crystal, system, functional, remark, result
CH3C(CH)OH(ads) → CH3C(C)OH(ads) + H(ads) on the Rh(211) surface, -, rev-vdW-DF2, -, "C-H bond length in the transition state (breaking bond) 1.50 Å; imaginary frequency of the transition state (magnitude, rigid slab) 715 1/cm; net Bader charge of the adsorbate at the transition state -0.17 e; zero-point energy contribution to the forward activation barrier -0.14 eV"
CCHCHCHCHC(ads) → CCHCHCCHC(ads) + H(ads) on the Ru(10-11) surface, -, rev-vdW-DF2, -, "C-H bond length in the transition state (breaking bond) 1.56 Å; imaginary frequency of the transition state (magnitude, rigid slab) 859 1/cm; net Bader charge of the adsorbate at the transition state -1.41 e; zero-point energy contribution to the forward activation barrier -0.12 eV"
"bond-breaking step CH3CH(CH3)OH* → CH3C(CH3)OH* + H* on fluorine-precovered iridium (111), 11.6 F nm⁻²", 1.03 nm² cell, rev-vdW-DF2, "the barrier may be too low, as DFT didn't follow the whole path", "C-H bond length in the transition state (breaking bond) 1.62 Å; imaginary frequency of the transition state (magnitude, rigid slab) 538 1/cm; net Bader charge of the adsorbate at the transition state 0.65 e; zero-point energy contribution to the forward activation barrier -0.17 eV"
surface reaction CH3C(ads) + O(ads) → CH2C(ads) + OH(ads) on Cu(111), -, rev-vdW-DF2, -, "C-H bond length in the transition state (breaking bond) 1.31 Å; H···O distance in the TS geometry (bond making) 1.37 Å; imaginary frequency of the transition state (magnitude, rigid slab) 1383 1/cm; net Bader charge of the adsorbate at the transition state -1.18 e; zero-point energy contribution to the forward activation barrier -0.15 eV"